Calculated properties

According to ωB97M-V/SMD//B3LYP-D4 with 12 explicit outer waters, the reaction of [Pb(H2O)6]²⁺ with NH3 in water to give [Pb(NH3)(H2O)5]²⁺ and H2O (remark: this method missed its lab check; the method's mean absolute error on like measurements is 1.8 log units) has a base-10 logarithm of the binding constant K at 25 °C of 3.7 and a standard Gibbs free energy of reaction at 25 °C of -21.3 kJ mol⁻¹.
According to optB88-vdW//rev-vdW-DF2, the reaction Ir(MeCp)(cod)* → Ir(cyclo[C(CH2)CHCHCHCH])(cod)* + H* on Ir(211) (cod: 1,5-cyclooctadiene) (remark: the same calculation in rev-vdW-DF2 missed its lab check) has a forward barrier Ea,fwd, referenced to the adsorbed reactant of 0.66 eV and a transition-state level on the energy profile, with the gas-phase reactant as zero of -3.58 eV.
According to r2SCAN+rVV10, CO on the bare p(2×2)-reconstructed Ge(100) surface with buckled dimers (molecularly adsorbed at 0.78 per nm²) has a slab deformation energy of 0.10 eV, an adsorbate preparation energy of 0.01 eV, an adsorbate-surface interaction energy E_int at the adsorbed geometry of -0.86 eV, a dispersion component of the adsorption energy from the nonlocal correlation functional of -0.11 eV, a change in zero-point vibrational energy on adsorption of 0.06 eV and an ω_max of the adsorbate (harmonic) of 2068 cm^-1.
According to r²SCAN, B trapped at a vacancy of C in TaC (space group Fm-3m) (B next to 6 Ta) has a lowest of the three local vibrational mode energies of B (host atoms fixed) of 85 meV, a B vibrational energy ħω (middle of three modes, frozen host lattice) of 85 meV and a highest of the three localised-mode energies of boron (frozen host) of 85 meV.
According to transition-state theory on rev-vdW-DF2//r2SCAN+rVV10, methoxo(methyl)bis(methylcyclopentadienyl)hafnium adsorbed on amorphous Al2O3 surface with an OH density of 7.2 nm⁻² (10 Pa gas pressure, 2.22 nm² cell) (remark: not checked against measurements; includes a rearrangement of the surface; one patch of a glass that a learned potential made; the slab has a lower form) has a common logarithm of the fraction of sites occupied by the intact molecule at equilibrium at 250 °C, disregarding reactions of -8.8.
At the r2SCAN+rVV10 level, amorphous SiO2 bearing 4.1 OH per nm², with adsorbed HfI4 (molecularly adsorbed at 0.69 per nm²) (remark: one small patch, and a learned potential made the glass; the surface is metastable, as it has a lower form) shows a shortest Hf(adsorbate)-O(surface) bond length of 2.27 Å, a shortest O-H···I hydrogen bond length, from surface H to acceptor I of 2.65 Å and a largest change in hafnium-iodine bond length on adsorption of 0.154 Å.
At the optB88-vdW//rev-vdW-DF2 level, the reaction Al(C2H5)2(Cp)* → Al(C2H5)(Cp)* + C2H5* on Al/Rh-terminated RhAl(110) (remark: the same calculation in rev-vdW-DF2 missed its lab check) shows a forward barrier Ea,fwd, referenced to the adsorbed reactant of 0.28 eV and a transition-state level on the energy profile, with the gas-phase reactant as zero of -2.06 eV.
According to RPBE//r2SCAN+rVV10, the etch step *Ti + *OH + HF(g) + NH3(g) → *Ti-F + H2O(g) + NH3(g) (HF turning OH into H2O, with NH3 as the proton's relay) on hydroxylated anatase TiO2(001) surface with 4.7 terminal OH per square nanometre (simulation cell with a 1.28 nm² cross-section parallel to the surface) (remark: not checked against measurements; the product is barely a minimum) has a ΔE_rxn (separated reactants → adsorbed products, before desorption) of -0.62 eV and an E_des of both gaseous products of 0.09 eV.
At the rev-vdW-DF2 level, RhH(CO)4* dissociation into RhH(CO)3* and CO* on Rh(111) (remark: this method missed its lab check; the barrier may be far too high, as the path may not begin at the reactant's lowest pose; it probably has a faster way to split) shows a transition-state level on the energy profile, with the gas-phase reactant as zero of -3.44 eV.
According to PBEsol + defect scattering theory, Ni on Si's site in Mo3Si (space group Pm-3n) (remark: not checked against measurements) has a residual resistivity increase per at.% of defects, dilute limit of 11.6 μΩ cm per at.%.
According to r2SCAN on r2SCAN+rVV10 geometries, a C atom (bonded to 3 H and As; one of 3 alike) of gaseous trimethylarsine (AsMe3) (isolated gas-phase molecule) has a ground-state Bader charge of C of -0.31 e and a QTAIM charge of C in the presence of the core hole, including the hole's charge of -1.16 e.
According to scalar-relativistic PBE0, the He–F pair (neutral atoms, isolated) (zero of energy at infinitely separated atoms, lowest electronic state obtained) (remark: not checked against measurements) has an interaction energy ΔE_int at 0.6 Å of 24.66 eV, an interaction energy ΔE_int at 0.7 Å of 16.04 eV, an interaction energy ΔE_int at 0.8 Å of 11.21 eV, an interaction energy ΔE_int at 0.9 Å of 7.657 eV, an interaction energy ΔE_int at 1 Å of 5.063 eV and an interaction energy ΔE_int at 1.1 Å of 3.303 eV.